{"formula": "BaGaCuS3", "sg": "Cmcm", "xc": "PET-MAD-S 1.6 (machine-learned potential)", "formation enthalpy [eV/atom]": -1.2}
{"formula": "Al5As4Ga2Sb3", "sg": "R3m", "xc": "PET-OMat-S (machine-learned potential)", "formation enthalpy [eV/atom]": -0.3}